DFT results

monoclinic zirconia, H_i center, charge 0, spin 1/2, about C1 symmetry, nucleus: Zr with 7 O at 2.13 to 2.26 Å and 1 H at 2.36 Å, with the most spin / PBEsol on HSE06 geometries (remark: hardly checked against measurements for such a metal; this charge is never the stable one; much of the isotropic part may be the PAW potential's error; the isotropic part is numerically unsure by about 3 MHz; the orbital term is left out, and may be large; the isotropic part lacks core polarization) / ⁹¹Zr isotropic hyperfine coupling constant: 31.5 MHz